DFT results

Q: What does transition-state theory on r²SCAN+rVV10 give for the reaction Si (second layer) + Ge (top layer) → Si (top layer) + Ge (second layer) (direct exchange between the top two layers; the two bonded atoms swap places directly, with no adatom or vacancy to help) on clean Ge-terminated Si(001)-(2×1) (2.36 nm² slab cell) (remark: not checked against measurements)?
A: The decadic logarithm of the kinetic constant for passing over the barrier, k in s⁻¹, at 400 °C is 0.2, the decadic logarithm of the kinetic constant for passing over the barrier, k in s⁻¹, at 600 °C is 3.3, the decadic logarithm of the kinetic constant for passing over the barrier, k in s⁻¹, at 800 °C is 5.3 and the decadic logarithm of the kinetic constant for passing over the barrier, k in s⁻¹, at 1000 °C is 6.6.

Task: estimate the transition-state theory on rev-vdW-DF2//r²SCAN+rVV10 result for the reaction F* + BF2* → BF3 (ligand's removal by a reducing agent's fragment; following BF3 → BF2* + F*; the grafted B is bonded to two Rh of the surface) on clean Rh(111) (0.99 nm² slab cell) (remark: not checked against measurements; its electronic state is in doubt; r2SCAN+rVV10's magnetism here may be an artefact).
Answer: decadic logarithm of the kinetic constant for passing over the barrier, k in s⁻¹, at 100 °C 11.3, decadic logarithm of the kinetic constant for passing over the barrier, k in s⁻¹, at 200 °C 11.5, decadic logarithm of the kinetic constant for passing over the barrier, k in s⁻¹, at 300 °C 11.7 and decadic logarithm of the kinetic constant for passing over the barrier, k in s⁻¹, at 400 °C 11.8

Q: What does transition-state theory on ωB97M-V//r²SCAN+rVV10 give for the reaction O-Hf(C5H5)(NMe2)2* + H → O-Hf(C5H5)(NMe2)* + HNMe2 (ligand's removal by a hydrogen atom; following O-H* + HfCp(NMe2)3 → O-Hf(C5H5)(NMe2)2* + HNMe2; the grafted Hf is bonded to one O of the surface) on α-cristobalite SiO₂(101) with 4.9 Q3 silanols (single Si-OH) per nm² (1.63 nm² slab cell) (remark: not checked against measurements; the surface has already gained unpaired spins)?
A: The log k (base 10, s⁻¹) referenced to the adsorbed state, T = 100 °C is 9.8, the log k (base 10, s⁻¹) referenced to the adsorbed state, T = 200 °C is 10.5, the log k (base 10, s⁻¹) referenced to the adsorbed state, T = 300 °C is 11.0 and the log k (base 10, s⁻¹) referenced to the adsorbed state, T = 400 °C is 11.3.

Task: estimate the transition-state theory on RPBE//r²SCAN+rVV10 result for the reaction Cl* + H* → HCl(g) (recombinative desorption) at neighbouring atoms of two dimers in one row (Si-Cl and Si-H) on otherwise H-covered Si(001)-2×1, with one C atom just under the site (2.36 nm² cell) (remark: r2SCAN+rVV10 missed its lab check on barriers; the products lie above the transition state; the saddle may be that of another motion).
Answer: decadic logarithm of the kinetic constant for passing over the barrier, k in s⁻¹, at 400 °C -6.1, decadic logarithm of the kinetic constant for passing over the barrier, k in s⁻¹, at 600 °C -1.6, decadic logarithm of the kinetic constant for passing over the barrier, k in s⁻¹, at 800 °C 1.3 and decadic logarithm of the kinetic constant for passing over the barrier, k in s⁻¹, at 1000 °C 3.3

Q: What does transition-state theory on RPBE//r²SCAN+rVV10 give for the etch step (*N)2(*NH)Si(CH3) + HF(g) + H2O(g) → (*N)2(*NH)SiF + CH4(g) + H2O(g) (HF replacing CH3, with H2O as the proton's relay) on β-Si₃N₄(0001) with NH₂ and NH coverages of 6.0 and 6.0 nm⁻² (periodic slab with a lateral area of 1.50 nm²) (remark: r2SCAN+rVV10 missed its lab check on barriers)?
A: The decadic logarithm of the barrier-crossing rate constant in s⁻¹ from the adsorbed state at 25 °C is -20.4, the decadic logarithm of the barrier-crossing rate constant in s⁻¹ from the adsorbed state at 250 °C is -6.3 and the decadic logarithm of the barrier-crossing rate constant in s⁻¹ from the adsorbed state at 600 °C is 1.2.

Q: What does transition-state theory on rev-vdW-DF2//r²SCAN+rVV10 give for the reaction Si-H* + Hf(NEtMe)4 → Si-Hf(NEtMe)3* + HNEtMe (ligand exchange on a hydrogen-ended surface) on Si(100)-(2×1), with one H on each dimer atom (1.18 nm² cell) (remark: not checked against measurements; a lower path may exist; crowded by its periodic images; the products lie above the transition state)?
A: The log k (base 10, s⁻¹) referenced to the adsorbed state, T = 100 °C is 5.6, the log k (base 10, s⁻¹) referenced to the adsorbed state, T = 200 °C is 7.1, the log k (base 10, s⁻¹) referenced to the adsorbed state, T = 300 °C is 8.1 and the log k (base 10, s⁻¹) referenced to the adsorbed state, T = 400 °C is 8.8.

Task: estimate the transition-state theory on r²SCAN+rVV10 result for the reaction O-ZnEt* + N2O → O-Zn(OEt)* + N2 (oxidant's insertion; following O-H* + ZnEt2 → O-ZnEt* + C2H6; the grafted Zn is bonded to one O and one OH of the surface) on wurtzite-phase ZnO(0001) ALD starting surface with 5.6 bridging hydroxyls (OH) per nm² (1.08 nm² slab cell) (remark: not checked against measurements; a structure isn't fully relaxed; the polar slab has an unscreened field).
Answer: log k (base 10, s⁻¹) referenced to the adsorbed state, T = 300 °C -0.4 and log k (base 10, s⁻¹) referenced to the adsorbed state, T = 400 °C 1.6

Q: What does transition-state theory on RPBE//r²SCAN+rVV10 give for the etch step *AuCl + *Cl → AuCl2(g) (the Au is an adatom, and takes Cl from the terrace) on Au(111) + 3.4 Cl nm⁻² (terrace) (lateral cell area of 1.16 nm²) (remark: not checked against measurements; the products lie above the transition state; the saddle may be that of another motion)?
A: The decimal logarithm of the rate constant for surmounting the barrier (s⁻¹) at T = 25 °C is 11.2, the decimal logarithm of the rate constant for surmounting the barrier (s⁻¹) at T = 250 °C is 11.7 and the decimal logarithm of the rate constant for surmounting the barrier (s⁻¹) at T = 600 °C is 12.0.